Compound; Symmetry; Case; Theory; Remark; Magnetic moment [μB/atom]
Bi2CaMn; I-4m2; +3% uniaxial strain along [100]; PBEsol; -; 0.00
CoFePd2; P2/m; -; PBEsol; -; 1.34
Al3Fe3O4Te4; R3m; -; PBE; -; 0.70
MnFeNi6; P4/mmm; +1% uniaxial strain along [001]; LDA; -; 1.13
AuC2GaMn6; P4/mmm; -0.5% biaxial strain in the (100) plane; PW91; -; 1.47
ClOV; Pmmn; +1.5% biaxial strain in the (001) plane; r²SCAN+D3(BJ); -; 0.67
Au2CoIn; P3m1; on the lattice of Au2AgIn; PBEsol; -; 0.42
Mg2Ir5NiB2; P4/mbm; -; PBE; -; 0.06
F12K2LiMn3; C2/m; -; r2SCAN; -; 0.22
F2Fe2Na2O3; C2/m; -; r2SCAN; -; 0.00
MnTe; P63/mmc; -; MS2; not the ground state; 2.06
A15 AlV3; -; spins ferromagnetic; PBEsol; -; 0.11